Simulation summary

Crystal; Space group; Case; Functional; Remark; Result
gas-phase ion-pair formation e⁻ + GeHMeCl2 → GeHMeCl⁺ + Cl⁻ + e⁻; -; -; CCSD(T)//ωB97X-D3(BJ); not checked against measurements; Eth (thermochemical, 0 K) 8.09 eV
ZrCuSiP; P4/nmm; r2SCAN structure; r2SCAN + Boltzmann transport with a constant mean free path; "this method missed its lab check; the bands' parts of the mean Hall coefficient nearly cancel, so unequal scattering could change even its sign; so anisotropic that a polycrystal's value can lie far from the mean"; "effective carrier density derived from the magnitude of the averaged Hall coefficient at 295 K 0.750 ×10²² cm⁻³; μH/λ at 295 K (mean free path λ in nm) 2.61 cm² V⁻¹ s⁻¹"
vapor-phase conversion of InCl3 and AlI3 into InCl2I and AlClI2 by exchange of ligands; -; -; ωB97X-D3(BJ); -; "new In–I bond length in the first product 2.58 Å; Mayer bond order of the first product's new indium–iodine bond 1.14; charge on In in the first product from Hirshfeld population analysis 0.58 e"
(Ca, Si)-codoped w-AlN with Ca on 8.33% and Si on 8.33% of cation sites; -; (0001) thin film under -3% biaxial strain, one quasirandom Al40Ca4Si4N48 supercell, monodomain state; r2SCAN+rVV10; not checked against measurements; "elastic constant C11 404 GPa; elastic constant C12 170 GPa; elastic constant C13 117 GPa; elastic constant C33 408 GPa; elastic constant C44 89 GPa"
gas-phase ion-pair formation e⁻ + Ni(vtms)(CO)2 → Ni(vtms)(CO)⁻ + CO⁺ + e⁻; -; vtms: vinyltrimethylsilane; r2SCAN-D4//ωB97X-D3(BJ); "not checked against measurements; the double hybrid and the other functionals disagree"; Eth (thermochemical, 0 K) 14.84 eV
thermal ALD of RhAl on Al/Rh-terminated RhAl(110) from Rh(acac)(CO)2, then Al(C2H5)3; -; doses: 10 Pa for 2 s then 100 Pa for 10 s, with 5 s purges, acac: acetylacetonate; a mean-field microkinetic model on rev-vdW-DF2 (worse than guessing on published processes); "this model missed its lab check; the model has no sink for the precursor's carbon, so any that stays limits growth; saturation is unsure, as dense layers rebuild the surface; no growth of RhAl, with solid Al2O3 favoured; that may be false, as this functional puts deposition too far uphill; the co-reactant alone keeps depositing its own metal"; "net growth per cycle of aluminum at a deposition temperature of 400 °C 0.00 atoms/nm²; net growth per cycle of rhodium at a deposition temperature of 400 °C 0.00 atoms/nm²"
gaseous Si(NiPr2); -; name: (diisopropylamido)silicon; B2GP-PLYP-D3(BJ)//ωB97X-D3(BJ); "not checked against measurements; a ground state's spin is unsure; more diffuse functions might bind the anion more"; "EA_ad 0.05 eV; anion vertical detachment energy 0.13 eV"
GaN; P6_3mc, no. 186; wurtzite phase, under pure shear stress on the (0001) plane in the [1-100] direction; r2SCAN; -; "change in volume when sheared to 21% strain -1.0 %; change in volume when sheared to 24.5% strain -1.4 %; change in volume when sheared to 28% strain -1.9 %; change in volume when sheared to 31.5% strain -2.5 %; change in volume when sheared to 33.3% strain -2.7 %; change in volume when sheared to 35% strain -3.0 %"
Nb5N6; P6_3/mcm, no. 193; r2SCAN-relaxed structure; PBEsol; -; "ρ₀λ product along a (constant mean free path approximation) 20.5 ×10⁻¹⁶ Ω m²; c-axis ρ₀λ figure of merit in the constant-mean-free-path approximation 14.6 ×10⁻¹⁶ Ω m²; ρ·λ (constant-MFP model, with ρ taken as 3/Tr σ) 18.1 ×10⁻¹⁶ Ω m²"
reaction IrCp(CO)2* → Ir(cyclo[CCHCHCHCH])(CO)2* + H* on Ir(211); -; -; r2SCAN+rVV10//rev-vdW-DF2; "this method puts whole depositions too far uphill; a pose with a barely broken bond is lower"; reaction energy with each species adsorbed separately -0.89 eV
rock-salt TaC; Fm-3m, no. 225; Ge at the Ta position; PBEsol; not checked against measurements; "relaxation volume 0.3 Å³; slope of the defect formation energy versus biaxial strain in the (001) plane (tensile positive) -10 meV/%; dE_f/dε (uniaxial stress ∥ [100], tensile ε > 0) -4 meV/%"
N on O's site in amorphous InGaZnO4 of low density (5.53 g/cm³); -; at an O site originally bonded to Ga at 1.88 Å, Zn at 1.96 Å, Zn at 2.03 Å, Zn at 2.12 Å; HISS; "a learned potential made the glass; not checked against measurements, and a related check on crystals missed; one site in one model; includes a lasting rearrangement of the glass"; "transition level ε(+/−) measured down from the CBM 1.15 eV; transition level ε(+/−) measured from the VBM 2.07 eV"
S substituting for Al at the coincidence interface of Al3Sc(111) with two sheets of graphene; -; most stable site, one solute atom per 0.87 nm², matched at 3:16 surface cells, rotated by 30°, graphene strained by 1.8% and 1.8%; r2SCAN+rVV10; an idealized interface, with no sites tried inside the graphene; "distance from the S solute to the nearest Al atom 2.46 Å; distance from the S solute to the nearest Sc atom 2.73 Å; QTAIM charge of the S solute -1.57 e; Voronoi volume VV of solute S 21.5 Å³"
gaseous IrH2Cl⁻; -; doublet, anion of: chlorodihydridoiridium; ωB97X-D3(BJ); -; ZPVE 0.389 eV
In-Ga-Zn oxide (amorphous, 2:1:1 metal atomic ratio); -; "O atom (neighbours In at 2.09 Å (which has 5 O), In at 2.13 Å (4 O), In at 2.29 Å (6 O), In at 2.30 Å (6 O); 2.55 Å from the defect) at an O vacancy (charge +2; the missing O was bonded to 3 In; nearest metals In at 2.2 Å, In at 2.5 Å, Ga at 2.7 Å, Zn at 2.7 Å and Zn at 2.8 Å)"; HSE06 on r2SCAN geometries; "such values missed their lab check; a learned potential made the glass; includes a lasting rearrangement of the glass"; "electric quadrupole coupling constant C_Q of the O-17 nucleus -2.37 MHz; EFG asymmetry parameter η 0.53"
BN; F-43m, no. 216; O interstitial, defect conc. 1E20/cm³, charge 0; r2SCAN + T-matrix and Boltzmann transport; this method missed its lab check; "lattice thermal conductivity (LTC) at T = 200 K 746 W/(m·K); lattice thermal conductivity (LTC) at T = 400 K 343 W/(m·K); lattice thermal conductivity (LTC) at T = 600 K 277 W/(m·K)"
rhombohedral MoS2; -; Ge at the S position, 3a site, 3-fold coordinated by Mo, average neighbour distance 2.40 Å, with elemental reservoirs; rev-vdW-DF2 with HSE06 band edges; not checked against measurements; "midgap formation energy 2.65 eV; stable charge state q at midgap EF -1 e"
a-GaZnO (Ga:Zn = 2:1); -; "Zn atom (bonded to 4 O; 2.76 Å from the defect) at an O vacancy (charge 0; the missing O was bonded to 1 Ga and 2 Zn; nearest metals Zn at 1.3 Å, Ga at 1.8 Å, Zn at 2.8 Å, Ga at 3.0 Å and Zn at 3.1 Å)"; r2SCAN; "such values missed their lab check; a learned potential made the glass; includes a lasting rearrangement of the glass"; "⁶⁷Zn quadrupole coupling C_Q (eQV_zz/h) -33.1 MHz; EFG asymmetry parameter η 0.60"
splitting of adsorbed Si2H6 into adsorbed SiH3SiH2 and one hydrogen adatom on Si-terminated CoSi2(111) with silicon predeposited at an areal density of 16.1 atoms/nm²; -; slab area 1.12 × 10⁻¹⁴ cm² per cell; optB88-vdW//rev-vdW-DF2; not checked against measurements; reaction energy with each species adsorbed separately -0.93 eV
aqueous-phase reaction of OH⁻ with Si(OH)3-SiH3 (Si cluster model) that breaks the Si-Si bond; -; 1 further explicit water, etchant at 1 mol/L, associative path; LC-ωPBE-D3(BJ)/SMD//B3LYP-D4; "this method missed its lab check; with so few waters the separated reactants lie too high, so the etchant seems too reactive"; G(product complex) − G(separated reactants) at 25 °C -128.2 kJ mol⁻¹
interstitial Cu at the Σ19 (331)[1-10] symmetric tilt grain boundary in diamond-cubic Si; -; charge 0, one solute atom per 0.97 nm²; HSE06; not checked against measurements; minimum segregation energy over all sites, relative to an interstitial site in bulk Si (negative if bound) -0.41 eV
the aqueous reaction H3PO4 + GeH2(OH)(SiH3) → H2O + P(O)(OH)2(OGeH2SiH3); -; undissociated molecules at 1 mol/L in pure water, no explicit solvent; DLPNO-CCSD(T)/CBS//B3LYP-D4 plus ωB97M-V/SMD solvation; checked against only a few measurements; G(products) − G(reactants) at 25 °C -14.5 kJ mol⁻¹
polar orthorhombic (Pca21) ZrO2 with Nb on 3.12% of the cation sites and N on 1.56% of the anion sites; -; relaxed lattice parameters and positions (zero stress), one Zr31NbO63N SQS, no configurational averaging; HSE06; not checked against measurements; "bulk modulus K (VRH) 205 GPa; Hill-averaged shear modulus 108 GPa"
the aqueous cleavage of the Si-N bond of Si(NHSiH3)3-NH2 (a cluster model of silicon nitride) by water (helped by ethylenediamine); -; 3 further explicit waters, etchant at 1 mol/L, an alternative to the lowest path found, associative path; ωB97M-V/C-PCM//B3LYP-D4; "this method missed its lab check; ωB97M-V's Si-N barriers are far below those from measured etch rates"; activation free energy at 25 °C (largest rise from the reactants or any earlier minimum) 79.7 kJ mol⁻¹
isolated neutral Rh–Cs diatomic system; -; lowest-energy electronic solution found; scalar-relativistic r2SCAN; -; "highest occupied one-electron energy level at an internuclear separation of 0.35 Å -5.03 eV; highest occupied one-electron energy level at an internuclear separation of 0.4 Å -4.97 eV; highest occupied one-electron energy level at an internuclear separation of 0.45 Å -5.08 eV; highest occupied one-electron energy level at an internuclear separation of 0.5 Å -2.66 eV; highest occupied one-electron energy level at an internuclear separation of 0.6 Å -4.96 eV; highest occupied one-electron energy level at an internuclear separation of 0.7 Å -3.15 eV"
gaseous Ru(NMe2)2; -; name: bis(dimethylamido)ruthenium; r2SCAN-D4//ωB97X-D3(BJ); "not checked against measurements; a ground state's spin is unsure"; "EA_ad 0.80 eV; anion vertical detachment energy 1.04 eV"
gaseous trimethoxoaluminium (Al(OMe)3); -; "O atom (bonded to C and Al; one of 3 alike), molecule in isolation"; HSE06 ΔSCF on r2SCAN+rVV10 geometries; its lab check passed, but lacked some of these elements; "oxygen 1s ionisation energy referred to the vacuum level and calibrated against one measured line 537.55 eV; O 1s binding energy shift relative to O bonded to 2 H in gas-phase H2O -2.35 eV"
vacancy-compensated Mn-doped Pca2₁ Hf0.5Zr0.5O2, Mn on 3.12% of cation sites and vacancies on 1.56% of O sites; -; fully relaxed, one Zr16Hf15MnO63 special quasirandom structure (SQS), single-domain, x_1 along the long axis and x_3 along P, with P referenced to fluorite; LDA; not checked against measurements; "elastic constant C11 395 GPa; elastic constant C22 389 GPa; elastic constant C33 383 GPa; elastic constant C23 134 GPa; elastic constant C13 130 GPa; elastic constant C12 162 GPa"
amorphous HfO2 with 6.7 OH/nm²; -; "reaction O-H* + Hf(MeCp)2Me(OMe) → O-Hf(MeCp)2Me* + MeOH (Hf(MeCp)2Me(OMe) = methoxo(methyl)bis(methylcyclopentadienyl)hafnium) at a full inhibitor layer of acetic acid (bound by AcOH + OH* → C2H3O2* + H2O; 6.7 per nm²), less one molecule per cell,, 1.19 nm² of surface per supercell"; rev-vdW-DF2//r2SCAN+rVV10; "not checked against measurements; a surface atom is drawn up, over an unknown barrier; one patch of a glass that a learned potential made; other bonds change too"; overall energy change of reaction from isolated reactants to isolated products 0.37 eV
R3m-phase InGaZnO4 doped on the Ga site at Ce/(Ce + Ga) = 11.1 at.% (1.4×10²¹ Ce atoms/cm³); -; crystal with separate Ga and Zn layers, neutral dopants in a periodic supercell, undoped r2SCAN lattice parameters, without SOC; HSE06 on r2SCAN geometries; not checked against measurements; "folding-corrected conduction band slope dE/dk relative to the undoped band's, at the energy one electron per dopant would fill up to 0.99; Bloch spectral weight of the unfolded CB where EF would lie if each dopant donated one electron 89 %; Ce character of the conduction band at the Fermi level corresponding to one electron per dopant 3.5 %; projected weight of the undoped conduction band on the atom to be replaced, at the level one electron per dopant would reach 1.8 %"
gas-phase dissociation Ru(PhEt)(chd) → Ru(chd) + PhEt; -; PhEt: ethylbenzene, chd: 1,3-cyclohexadiene; ωB97M-V//ωB97X-D3(BJ); not checked against measurements; bond dissociation energy (BDE) at 0 K 3.16 eV
Rh; Fm-3m, no. 225; free-standing (111) nanofilm (thickness 0.88 nm), 4 monolayers, 300 K, transport along [1-21]; PBEsol + non-self-consistent spin-orbit coupling on rescaled r2SCAN geometries; not checked against measurements; "ballistic conductance per width G/W at -0.2 eV relative to the Fermi level 21.9 G₀/nm; ballistic conductance per width G/W at -0.1 eV relative to the Fermi level 21.3 G₀/nm; ballistic conductance per width G/W at +0.1 eV relative to the Fermi level 19.6 G₀/nm; ballistic conductance per width G/W at +0.2 eV relative to the Fermi level 19.5 G₀/nm"